Formula, Space group, Case, Theory, Result
bare (111)-oriented palladium surface, -, "surface Pd atom (bonded to 9 Pd, and to O of the adsorbate; 0.1 Å above the adsorbate-free surface's top heavy atom) beside intact adsorbed acetic acid, coverage 0.95 per nm²", r2SCAN on r2SCAN+rVV10 geometries, "Bader effective charge of palladium in the ground state 0.14 e; Bader charge on core-ionised Pd, counting the hole's positive charge 0.28 e"
Ni2Si, "Pnma, no. 62", "palladium replacing nickel (Pd_Ni), the lowest of the inequivalent sites", r2SCAN, Bader charge on Pd -0.55 e; local magnetic moment on Pd 0 μ_B; relaxation volume 5.6 Å^3; d_min(Pd-Si) 2.40 Å; d_min(Pd-Ni) 2.59 Å
Ti2AlN, P63/mmc, Pd on N's site, r2SCAN, Bader charge on Pd -2.19 e; local magnetic moment on Pd 0 μ_B; relaxation volume 23.4 Å^3; d_min(Pd-Ti) 2.23 Å; d_min(Pd-Al) 2.72 Å